crystal & space group & system & method & remark & result \\
\hline
h-BN & P63/mmc & vacancy of B, at the measured lattice, charge -2, spin 1/2, about Cs symmetry, nucleus: B with 3 N at 1.39 to 1.47 Å, 1.39 Å from the atom with the most spin, mean of 2 alike & HSE06 & in a test radical the isotropic part was over 25% off the all-electron value & isotropic ¹¹B hyperfine coupling a -7.89 MHz; axial ¹¹B hyperfine coupling b (A∥ = a + 2b) 3.36 MHz \\
3C-SiC & - & substitutional B on the Si site, 3C polytype, charge 0, spin 1/2, about C3v symmetry, nucleus: B with 3 C at 1.65 to 1.66 Å, part of the defect, 2.42 Å from the atom with the most spin & PBEsol on HSE06 geometries & - & isotropic ¹¹B hyperfine coupling a 5.29 MHz; axial ¹¹B hyperfine coupling b (A∥ = a + 2b) 1.80 MHz; quadrupole coupling eQVzz/h of ¹¹B 3.38 MHz; net spin on the atom (in its Voronoi cell) 0.027 electrons \\
β-Si$_3$N$_4$ & - & B-C pair (B$_{\mathrm{Si}}$–C$_{\mathrm{Si}}$), charge +1, spin 1, about Cs symmetry, nucleus: B with 4 N at 1.55 to 1.61 Å, part of the defect, 1.61 Å from the atom with the most spin & r2SCAN on HSE06 geometries & in a test radical the isotropic part was over 25% off the all-electron value & isotropic ¹¹B hyperfine coupling a -17.6 MHz; axial ¹¹B hyperfine coupling b (A∥ = a + 2b) 2.39 MHz \\
hexagonal GaN & - & B-vacancy pair (B$_{\mathrm{Ga}}$–V$_{\mathrm{Ga}}$), charge -1, spin 1, about C1 symmetry, nucleus: B with 4 N at 1.60 to 1.66 Å, part of the defect, 1.6 Å from the atom with the most spin & DD-PBE0 on HSE06 geometries & - & isotropic ¹¹B hyperfine coupling a -10.9 MHz; axial ¹¹B hyperfine coupling b (A∥ = a + 2b) 1.38 MHz; quadrupole coupling eQVzz/h of ¹¹B -0.24 MHz; net spin on the atom (in its Voronoi cell) -0.011 electrons \\
alpha-quartz SiO$_2$ & - & B-F pair (B$_{\mathrm{Si}}$–F$_{\mathrm{O}}$), charge -1, spin 1/2, about C1 symmetry, nucleus: B with 3 O at 1.43 to 1.44 Å and 1 F at 1.48 Å, part of the defect, 3.45 Å from the atom with the most spin & DD-PBE0 on HSE06 geometries & this charge is never the stable one & isotropic ¹¹B hyperfine coupling a 4.33 MHz; axial ¹¹B hyperfine coupling b (A∥ = a + 2b) 1.43 MHz; quadrupole coupling eQVzz/h of ¹¹B 1.29 MHz; net spin on the atom (in its Voronoi cell) 0.005 electrons \\
c-Si & - & B-Mn pair (B$_{\mathrm{Si}}$–Mn$_{\mathrm{i}}$), charge +1, spin 5/2, about C3v symmetry, nucleus: B with 4 Si at 2.09 to 2.18 Å and 1 Mn at 2.21 Å, part of the defect, 2.21 Å from the atom with the most spin & r2SCAN on HSE06 geometries & in a test radical the isotropic part was over 25% off the all-electron value & isotropic ¹¹B hyperfine coupling a -3.93 MHz; axial ¹¹B hyperfine coupling b (A∥ = a + 2b) 0.67 MHz \\
zinc-blende SiGe & - & B-vacancy pair (B$_{\mathrm{Ge}}$–V$_{\mathrm{Si}}$), an ordered alloy, charge 0, spin 1/2, about Cs symmetry, nucleus: B with 3 Si at 2.03 Å, part of the defect, 4.38 Å from the atom with the most spin & HSE06 & in a test radical the isotropic part was over 25% off the all-electron value & isotropic ¹¹B hyperfine coupling a 0.04 MHz; axial ¹¹B hyperfine coupling b (A∥ = a + 2b) 0.49 MHz \\
C & Fd$\bar{3}$m & B-vacancy complex (B$_{\mathrm{C}}$–V$_{\mathrm{C}}$), charge -1, spin 1, about C3v symmetry, nucleus: B with 3 C at 1.57 Å, part of the defect, 2.58 Å from the atom with the most spin & PBEsol on HSE06 geometries & - & isotropic ¹¹B hyperfine coupling a -6.43 MHz; axial ¹¹B hyperfine coupling b (A∥ = a + 2b) -0.81 MHz; quadrupole coupling eQVzz/h of ¹¹B 4.01 MHz; net spin on the atom (in its Voronoi cell) -0.027 electrons \\
wurtzite AlN & P63mc & B on Al's site next to a vacancy of Al, charge -2, spin 1/2, about C1 symmetry, nucleus: B with 4 N at 1.59 to 1.68 Å, part of the defect, 1.59 Å from the atom with the most spin & r2SCAN on HSE06 geometries & in a test radical the isotropic part was over 25% off the all-electron value & isotropic ¹¹B hyperfine coupling a -26.4 MHz; axial ¹¹B hyperfine coupling b (A∥ = a + 2b) 2.51 MHz \\